Calculated properties

ilmenite-type MnNiO3 [R-3], +4.5% uniaxial strain along [1-100], other dimensions held / PBE (remark: not the ground state) / m_h* (harmonic average over directions) 1.787 m_e / maximum spin magnetic moment on a single atom 2.946 μB / strain-induced change in total energy 17.76 meV/atom / σ_uniaxial (tensile > 0) 13.02 GPa [measured: unstrained MnNiO3 (R-3): ordered moment 2.2 μB (for Mn, neutron diffraction)]
WMo3Te8 [Pm], +2% biaxial strain in the (001) plane / LDA (VWN) / N(E) within ~0.4 eV of E_F 0.371 states/eV per atom
SnZnGa2O6 [P-6m2, hexagonal] / PBEsol / crystal density 6.040 g/cc / mean nearest-neighbour distance 1.978 Å / unit-cell parameter a 3.341 Å / lattice constant c 11.93 Å / mean distance between the gallium site and the 3 closest atoms 2.015 Å
SnZn2GeN4 [Pc, monoclinic], -0.75% uniaxial strain along [001] / PET-MAD-S 1.6 (machine-learned potential) / cell volume per atom 12.4 Å³ per atom
GaAlSbAs [Pmm2, orthorhombic] / MACE-MPA-0 (machine-learned potential) / cell volume per atom 26.5 Å³ per atom
In2Ag2CsAs3 [P-4m2, tetragonal], +1.5% biaxial strain in the (001) plane, other dimensions held / PBEsol / minimum optical phonon frequency ω_min at the Γ point (imaginary modes negative) -115.5 1/cm
InYPb2Se5 [Cmc21, orthorhombic] / PBEsol / cell volume per atom 26.7 Å³ per atom
MoW3S8 [Imm2, orthorhombic], -3% uniaxial strain along [100] / PET-MAD-S 1.6+D3(BJ) (machine-learned potential) / strain-induced change in total energy 12.38 meV/atom / σ_uniaxial (tensile > 0) -7.517 GPa
NbLuO4 [P-4m2, tetragonal], at 4 GPa / PBEsol (remark: doubtful) / average electron effective mass 0.57 m_e
Al8MoTi3 [Imm2, orthorhombic], -3% uniaxial strain along [100], other dimensions held / r²SCAN / N(E) within ~0.4 eV of E_F 0.487 states/eV per atom
Ni4Sc5Ge2Si4 [Immm, orthorhombic] / PBE / formation energy -0.82 eV per atom
NbZr2TiSi4 [Pmmm, orthorhombic] / PBEsol / N(E) within ~0.2 eV of E_F 0.501 states/eV per atom
Zn2SeTe [P3m1, trigonal], +3% uniaxial strain along [0001] / PBE (remark: without LO-TO splitting) / top zone-centre optical mode 184 1/cm
SnGeSi8 [R3m, rhombohedral] / PBE / unit-cell parameter a 3.962 Å / lattice constant c 48.71 Å / crystal density 3.129 g/cc / mean nearest-neighbour distance 2.393 Å
Ti3HfC2N2 [Pmm2, orthorhombic] / PBE / N(E) within ~0.2 eV of E_F 0.274 states/eV per atom
Sn4Pd3Au [C2/m, monoclinic], on the lattice of AuCu3Sn4 / PBEsol / calculated E_gap 0.00 eV